Simulation summary

[r²SCAN] CsCl-type RhZn: calculated band gap = 0.00 eV
[r²SCAN] (111)-oriented anti-bixbyite Mg3N2 surface (remark: on (111), next to Mg and N): barrier to splitting gaseous H2 in r2SCAN = 0.15 eV, barrier to splitting adsorbed H2 in r2SCAN = 0.22 eV, transition-state energy for splitting H2 in r2SCAN = 0.15 eV, energy of H2's fragments side by side in r2SCAN = -1.10 eV
[r²SCAN] CsHf3N4 in P63/mmc: bulk modulus = 154 GPa
[r2SCAN+rVV10, against HSE06's band edges] AgCu9Be5Si5Te20 in I-4, H interstitial (H(i)): defect's deepest level, from the nearer band edge = 0.35 eV, defect's donor level, below the conduction-band bottom = 0.99 eV, defect's acceptor level, above the valence-band top = 0.35 eV
[r²SCAN] LaMoS3 in R-3: volume = 28.3 Å³/atom
[r²SCAN] RhPd3Si2 in Pmc21: bulk modulus = 194 GPa
[DD-r2SCANH] Pr2Ge2O7 in Fd-3m (remark: 4f levels left out): calculated band gap = 5.09 eV
[r²SCAN] (010)-oriented La2Cu2Ti3O10 surface in Cmce: ionization energy = 5.34 eV
[HSE] Sn2TeSe in P21/c: calculated least direct gap = 1.07 eV
[r²SCAN] Ni6CdZnB4 in C2/m: calculated band gap = 0.00 eV
[r²SCAN] Hg4Zr11N10 in P-3m1: volume = 14.1 Å³/atom
[r²SCAN] GaNb5O12 in Cmmm: density = 5.82 g/cm³, energy above competing phases = 35 meV/atom, cohesive energy = 6.52 eV/atom, states at Fermi level = 0.15 per eV per atom
[HSEsol] Cs17Pr18CuS36 in Amm2: volume = 30.7 Å³/atom
[r²SCAN] ZnSn(BO3)2 in R-3: formation energy = -2.19 eV/atom
[r²SCAN] (211)-oriented HfAsS surface in P4/nmm: adsorption energy of whole H2 in r2SCAN = -0.23 eV
[r2SCAN+U+rVV10] Co2MnSc6O12 in I41/amd: formation energy = -3.21 eV/atom